As on Ga's site with added H near the interface of Al2O3 on cation-terminated In0.5Ga0.5As(001), 3.1 Å into the In0.5Ga0.5As from interface 1, the upper cation-terminated (001) face of In0.5Ga0.5As against Al2O3; HISS (remark: one site in one model; one charge is only metastable; the passivant doesn't stay bonded at the defect; its depth differs with its charge; the same calculation in HSE06 missed its lab check); (+1/0) charge transition level above the VBM of In₀.₅Ga₀.₅As: 1.08 eV; (+1/-1) charge transition level above the VBM of In₀.₅Ga₀.₅As: 1.00 eV